First-principles data

| compound | system | method | remark | result |
|---|---|---|---|---|
| reaction Ni(acac)* → Ni* + acac* on Ni/Si-terminated NiSi(010) (axes b < a < c) | acac: acetylacetonate | rev-vdW-DF2 | this method missed its lab check; the surface itself rearranges; no saddle was found on the path | E_max(proposed path) − E(adsorbed reactant) 0.68 eV |
| the reaction Al(CH3)2Br* → Al(CH3)Br* + CH3* on Al-terminated D023-ZrAl3(110) | - | r²SCAN+rVV10//rev-vdW-DF2 | the same calculation in rev-vdW-DF2 missed its lab check; no saddle, as the path falls straight to the products; the top lies below the separated reactants or products | E_max(proposed path) − E(adsorbed reactant) -0.01 eV; top of the proposed energy profile, with the gas-phase reactant as the zero of energy -1.68 eV |
| decomposition of CO* into C* and O* over Mo(321) with a pre-existing adlayer of 9.0 CO/nm² | slab area 1.11 × 10⁻¹⁴ cm² per cell | optB88-vdW//rev-vdW-DF2 | the same calculation in rev-vdW-DF2 missed its lab check on clean surfaces' barriers; the surface itself rearranges; the layer rearranges into a lower form than its reference; the layer has a lower arrangement that the search missed; counts from the reactant's rearranged layer; the search may have missed a lower arrangement of the layer; no saddle was found on the path | E_max(proposed path) − E(adsorbed reactant) 0.00 eV |